{"compound": "monoclinic MoTaCa₂O₆", "space_group": "No. 14", "system": "(001) surface plane", "method": "r2SCAN+U+rVV10", "surface energy [J/m²]": 1.65}
{"compound": "rhombohedral IrTi₁₁B₂₄", "space_group": "No. 166", "system": "(011̄2) surface plane", "method": "DFT (r2SCAN)", "surface energy [J/m²]": 3.38}
{"compound": "monoclinic Rh₆FeB₃", "space_group": "No. 8", "system": "(110) surface plane", "method": "DFT (r2SCAN)", "surface energy [J/m²]": 2.10}
{"compound": "PbBiVO5", "space_group": "P-1", "system": "(100) surface", "method": "DFT (r2SCAN)", "surface energy [J/m²]": 0.32}
{"compound": "Ho5Tl3", "space_group": "I4/mcm", "system": "(001) surface", "method": "DFT (r2SCAN)", "surface energy [J/m²]": 1.15}
{"compound": "monoclinic BeSiAsP", "space_group": "No. 9", "system": "(221) surface plane", "method": "r2SCAN+rVV10", "surface energy [J/m²]": 1.31}
{"compound": "tetragonal Ga₃NiGdGe", "space_group": "No. 107", "system": "(001) surface plane", "method": "DFT (r2SCAN)", "surface energy [J/m²]": 0.97}
{"compound": "Ti2TaMo2", "space_group": "R-3m", "system": "(10-11) surface", "method": "DFT (r2SCAN)", "surface energy [J/m²]": 2.76}
{"compound": "tetragonal Sn₄PbTe₅", "space_group": "No. 139", "system": "(114) surface plane", "method": "r2SCAN+rVV10", "surface energy [J/m²]": 0.36}
{"compound": "cubic Al₃Zr₃N", "space_group": "No. 227", "system": "(311) surface plane", "method": "DFT (r2SCAN)", "surface energy [J/m²]": 1.86}
{"compound": "SrCu3Ru4O12", "space_group": "Im-3", "system": "(211) surface", "method": "DFT (r2SCAN)", "surface energy [J/m²]": 1.53}
{"compound": "hexagonal Mo₃RbSe₃", "space_group": "No. 176", "system": "(314̄0) surface plane", "method": "DFT (r2SCAN)", "surface energy [J/m²]": 0.22}
{"compound": "hexagonal Zr₄BiTe₃", "space_group": "No. 187", "system": "(202̄1) surface plane", "method": "r2SCAN+D4", "surface energy [J/m²]": 0.57}
{"compound": "(NH4)2PtCl6", "space_group": "Fm-3m", "system": "(211) surface", "method": "r2SCAN+rVV10", "surface energy [J/m²]": 0.25}
{"compound": "In2TeSe4", "space_group": "I4/m", "system": "(121) surface", "method": "DFT (r2SCAN)", "surface energy [J/m²]": 0.29}
{"compound": "rhombohedral UY₆O₁₂", "space_group": "No. 148", "system": "(0001) surface plane", "method": "DFT (r2SCAN)", "surface energy [J/m²]": 0.88}
{"compound": "Ba3PdZn2", "space_group": "Pnma", "system": "(100) surface", "method": "DFT (r2SCAN)", "surface energy [J/m²]": 0.44}
{"compound": "orthorhombic SnAl₈In₈Zn₇O₃₂", "space_group": "No. 42", "system": "(111) surface plane", "method": "DFT (r2SCAN)", "surface energy [J/m²]": 1.16}
{"compound": "rhombohedral Ir₂La₃", "space_group": "No. 148", "system": "(101̄1) surface plane", "method": "DFT-PBEsol", "surface energy [J/m²]": 0.84}
{"compound": "triclinic PtTe₇Se₃₂", "space_group": "No. 1", "system": "(1̄11) surface plane", "method": "r2SCAN+rVV10", "remark": "perhaps lowered by a distortion", "surface energy [J/m²]": 0.24}
{"compound": "tetragonal Sn₂GaNb₅", "space_group": "No. 140", "system": "(001) surface plane", "method": "DFT (r2SCAN)", "surface energy [J/m²]": 1.87}
{"compound": "trigonal InSiO₃", "space_group": "No. 162", "system": "(112̄0) surface plane", "method": "DFT (r2SCAN)", "surface energy [J/m²]": 1.04}
{"compound": "orthorhombic InCdAgS₃", "space_group": "No. 21", "system": "(031) surface plane", "method": "r2SCAN+rVV10", "surface energy [J/m²]": 0.58}
{"compound": "orthorhombic Sr₂GeS₄", "space_group": "No. 40", "system": "(001) surface plane", "method": "DFT (r2SCAN)", "surface energy [J/m²]": 0.48}